Simulation summary

With PBE, we obtain for Th2Ni5Ru3P (Amm2) a formation energy of -0.48 eV per atom.